Calculated properties

intermediate in the gas-phase exchange of ligands between VCl4 and AlH(CH3)2 to give VHCl3 and Al(CH3)2Cl, doublet, old and new bonds simultaneously present | PW6B95-D3(BJ)//ωB97X-D3(BJ) (remark: not checked against measurements) | relative enthalpy ΔH at 298 K (isolated reactants taken as zero): -102.0 kJ/mol
product complex of the gas-phase ligand exchange Ti(N(CH3)2)3Cp + AlCl3 → Ti(N(CH3)2)3Cl + AlCpCl2, singlet state | PW6B95-D3(BJ)//ωB97X-D3(BJ) (remark: not checked against measurements) | relative enthalpy ΔH at 298 K (isolated reactants taken as zero): -55.8 kJ/mol
reactant complex of the gas-phase ligand exchange Pt(CH3)2(cod) + Al(C2H5)3 → Pt(C2H5)(CH3)(cod) + Al(C2H5)2(CH3), singlet; cod: 1,5-cyclooctadiene | PBE0-D3(BJ)//ωB97X-D3(BJ) (remark: not checked against measurements) | relative enthalpy ΔH at 298 K (isolated reactants taken as zero): -46.7 kJ/mol
the product complex of the gas-phase ligand exchange Cu(iPr-amd) + AlI3 → CuI + Al(iPr-amd)I2, singlet; iPr-amd: N,N'-diisopropylacetamidinate | r²SCAN-D4//ωB97X-D3(BJ) (remark: not checked against measurements) | relative enthalpy ΔH at 298 K (isolated reactants taken as zero): -351.7 kJ/mol
the product complex of the gas-phase protolysis Sc(Me-amd)Cp2 + HCOOH → Sc(HCOO)Cp2 + HMe-amd, singlet; HMe-amd: N,N'-dimethylacetamidine, Me-amd: N,N'-dimethylacetamidinate | ωB97M-V//ωB97X-D3(BJ) (remark: not checked against measurements) | relative enthalpy ΔH at 298 K (isolated reactants taken as zero): -117.2 kJ/mol
reactant-side complex (gas-phase protolysis, W(CH$_{3}$O)$_{3}$Cl$_{2}$ + CH$_{3}$OH → W(CH$_{3}$O)$_{4}$Cl + HCl), S = 1/2 | PW6B95-D3(BJ)//ωB97X-D3(BJ) (remark: not checked against measurements; strong spin-orbit coupling is left out) | relative enthalpy ΔH at 298 K (isolated reactants taken as zero): -80.5 kJ/mol
the product complex of the gas-phase protolysis MgCp2 + HI → MgCpI + CpH, singlet | r²SCAN-D4//ωB97X-D3(BJ) (remark: not checked against measurements) | relative enthalpy ΔH at 298 K (isolated reactants taken as zero): -78.3 kJ/mol
reactant-side complex (gas-phase protolysis, TiCl$_{4}$ + CH$_{3}$CH$_{2}$OH → Ti(CH$_{3}$CH$_{2}$O)Cl$_{3}$ + HCl), singlet state | r²SCAN-D4//ωB97X-D3(BJ) (remark: not checked against measurements) | relative enthalpy ΔH at 298 K (isolated reactants taken as zero): -50.0 kJ/mol
reactant complex of the gas-phase reaction CoCp2 + Si(OCH3)(OSiH3)3 → Co(CH3O)Cp + Si(OSiH3)3(cyclo[CHCHCHCHCH]), doublet; second reactant: a molecular model of a methoxy group; surface modeled: silica | ωB97M-V//ωB97X-D3(BJ) (remark: not checked against measurements) | relative enthalpy ΔH at 298 K (isolated reactants taken as zero): -22.3 kJ/mol
intermediate species in the vapor-phase ligand exchange of Rh(CH$_{2}$CHCH$_{2}$)$_{3}$ with Zn(C$_{2}$H$_{5}$)$_{2}$ producing Rh(CH$_{2}$CHCH$_{2}$)$_{2}$(C$_{2}$H$_{5}$) and Zn(CH$_{2}$CHCH$_{2}$)(C$_{2}$H$_{5}$), singlet spin state, has both the bonds the reaction breaks and those it forms, lies off the path | PW6B95-D3(BJ)//ωB97X-D3(BJ) (remark: not checked against measurements) | relative enthalpy ΔH at 298 K (isolated reactants taken as zero): -1.0 kJ/mol
intermediate of the gas-phase ligand exchange Mo(N(CH3)2)4 + AlH3 → MoH(N(CH3)2)3 + AlH2(N(CH3)2), spin multiplicity 1, containing both the breaking and the forming bonds | ωB97M-V//ωB97X-D3(BJ) (ωB97X-V for some structures) (remark: not checked against measurements) | relative enthalpy ΔH at 298 K (isolated reactants taken as zero): -173.8 kJ/mol
product complex of the gas-phase silylation Mo(CH2CHCH2)Cp(CO)2 + SiHCl3 → Mo(SiCl3)Cp(CO)2 + CH3CHCH2, singlet state | PBE0-D3(BJ)//ωB97X-D3(BJ) (remark: not checked against measurements) | relative enthalpy ΔH at 298 K (isolated reactants taken as zero): -63.6 kJ/mol
an intermediate of the gas-phase ligand exchange TaHBr4 + BH3 → TaH2Br3 + BH2Br, singlet, with both the old and the new bonds | r²SCAN-D4//ωB97X-D3(BJ) (remark: not checked against measurements) | relative enthalpy ΔH at 298 K (isolated reactants taken as zero): -76.3 kJ/mol
reactant complex of the gas-phase oxidative addition Rh(MeCp) + CH4 → RhH(MeCp)(CH3), triplet electronic state | PW6B95-D3(BJ)//ωB97X-D3(BJ) (remark: not checked against measurements) | relative enthalpy ΔH at 298 K (isolated reactants taken as zero): -38.2 kJ/mol
reactant complex of the gas-phase abstraction Cu(dmap)2 + OH → Cu(CH3N(CH3)CHCH(CH3)O)(dmap) + H2O, singlet; dmap: 1-dimethylamino-2-propoxide | r²SCAN-D4//ωB97X-D3(BJ) (remark: not checked against measurements) | relative enthalpy ΔH at 298 K (isolated reactants taken as zero): -130.5 kJ/mol
RC for the gas-phase protolysis MoO$_{2}$F$_{2}$ + CH$_{3}$CH(CH$_{3}$)OH → MoO$_{2}$(CH$_{3}$CH(CH$_{3}$)O)F + HF, singlet state | PW6B95-D3(BJ)//ωB97X-D3(BJ) (remark: not checked against measurements) | relative enthalpy ΔH at 298 K (isolated reactants taken as zero): -64.5 kJ/mol
product complex of the gas-phase abstraction Si(CH3)3(N(CH3)2) + O → Si(CH3)3(N(CH2)(CH3)) + OH, triplet electronic state | PW6B95-D3(BJ)//ωB97X-D3(BJ) (remark: not checked against measurements) | relative enthalpy ΔH at 298 K (isolated reactants taken as zero): -80.7 kJ/mol
prereaction complex for the insertion AlH(CH$_{3}$)$_{2}$(g) + GeH$_{2}$(g) → Al(GeH$_{3}$)(CH$_{3}$)$_{2}$(g), singlet state | PBE0-D3(BJ)//ωB97X-D3(BJ) (remark: not checked against measurements) | relative enthalpy ΔH at 298 K (isolated reactants taken as zero): -133.7 kJ/mol
the product complex of the gas-phase ligand exchange Ir(hfac)(CO)2 + BH3 → IrH(CO)2 + BH2OC(CF3)(CHC(CF3)(O)), singlet; hfac: hexafluoroacetylacetonate | PBE0-D3(BJ)//ωB97X-D3(BJ) (remark: not checked against measurements) | relative enthalpy ΔH at 298 K (isolated reactants taken as zero): -90.9 kJ/mol
product complex for the gas-phase protonolysis reaction HfH$_{2}$Cl$_{2}$ + H$_{2}$ → HfH$_{3}$Cl + HCl, singlet state | PBE0-D3(BJ)//ωB97X-D3(BJ) (remark: not checked against measurements) | relative enthalpy ΔH at 298 K (isolated reactants taken as zero): 176.4 kJ/mol
reactant complex of the gas-phase protolysis SiCl(CH3)2(N(CH3)2) + HCl → SiCl2(CH3)(N(CH3)2) + CH4, singlet state | r²SCAN-D4//ωB97X-D3(BJ) (remark: not checked against measurements) | relative enthalpy ΔH at 298 K (isolated reactants taken as zero): -48.2 kJ/mol
intermediate of the gas-phase ligand exchange TaH3Cp2 + AlCl3 → TaH3CpCl + AlCpCl2, spin multiplicity 1, containing both the breaking and the forming bonds | r²SCAN-D4//ωB97X-D3(BJ) (remark: not checked against measurements) | relative enthalpy ΔH at 298 K (isolated reactants taken as zero): 54.8 kJ/mol
product complex of the gas-phase ligand exchange PtF6 + SiH3N(CH3)2 → Pt(N(CH3)2)F5 + SiH3F, triplet electronic state | ωB97M-V//ωB97X-D3(BJ) (remark: not checked against measurements; strong spin-orbit coupling is left out) | relative enthalpy ΔH at 298 K (isolated reactants taken as zero): -415.9 kJ/mol
product complex of the gas-phase protolysis RhCp(CO)2 + CH3CH2OH → Rh(CH3CH2O)(CO)2 + CpH, singlet state | PW6B95-D3(BJ)//ωB97X-D3(BJ) (remark: not checked against measurements) | relative enthalpy ΔH at 298 K (isolated reactants taken as zero): 80.6 kJ/mol
reactant complex of the gas-phase abstraction Pt(acac)2 + CH3 → Pt(CH3C(O)CHC(CH2)O)(acac) + CH4, doublet; acac: acetylacetonate | r²SCAN-D4//ωB97X-D3(BJ) (remark: not checked against measurements) | relative enthalpy ΔH at 298 K (isolated reactants taken as zero): -5.0 kJ/mol
association complex formed by RuHCl$_{3}$ and BH$_{3}$ in the gas phase before they exchange ligands to yield RuH$_{2}$Cl$_{2}$ and BH$_{2}$Cl, singlet state | PW6B95-D3(BJ)//ωB97X-D3(BJ) (remark: not checked against measurements; a ground state's spin is unsure) | relative enthalpy ΔH at 298 K (isolated reactants taken as zero): -64.6 kJ/mol
the product complex of the gas-phase ligand exchange RhCl3 + GeH4 → RhHCl2 + GeH3Cl, singlet | PW6B95-D3(BJ)//ωB97X-D3(BJ) (remark: not checked against measurements; a ground state's spin is unsure) | relative enthalpy ΔH at 298 K (isolated reactants taken as zero): -177.2 kJ/mol
reactant-side complex (gas-phase protolysis, Ga(C$_{2}$H$_{5}$)(OH)$_{2}$ + H$_{2}$O → Ga(OH)$_{3}$ + C$_{2}$H$_{6}$), singlet state | PW6B95-D3(BJ)//ωB97X-D3(BJ) (remark: not checked against measurements) | relative enthalpy ΔH at 298 K (isolated reactants taken as zero): -53.2 kJ/mol
the product complex of the gas-phase ligand exchange In(CH3)3 + TiCl4 → In(CH3)2Cl + Ti(CH3)Cl3, singlet | PBE0-D3(BJ)//ωB97X-D3(BJ) (remark: not checked against measurements) | relative enthalpy ΔH at 298 K (isolated reactants taken as zero): -70.0 kJ/mol
intermediate species in the vapor-phase ligand exchange of BBr$_{3}$ with Al(CH$_{3}$)$_{2}$Cl producing BBr$_{2}$Cl and Al(CH$_{3}$)$_{2}$Br, spin multiplicity 1, containing both the breaking and the forming bonds | ωB97M-V//ωB97X-D3(BJ) (remark: not checked against measurements) | relative enthalpy ΔH at 298 K (isolated reactants taken as zero): -39.4 kJ/mol
the reactant complex of the gas-phase ligand exchange WHBr4 + AlH3 → WH2Br3 + AlH2Br, doublet | ωB97M-V//ωB97X-D3(BJ) (remark: not checked against measurements; strong spin-orbit coupling is left out) | relative enthalpy ΔH at 298 K (isolated reactants taken as zero): -107.8 kJ/mol
product complex for the gas-phase protonolysis reaction AlHF$_{2}$ + H$_{2}$ → AlH$_{2}$F + HF, singlet state | PW6B95-D3(BJ)//ωB97X-D3(BJ) (remark: not checked against measurements) | relative enthalpy ΔH at 298 K (isolated reactants taken as zero): 124.5 kJ/mol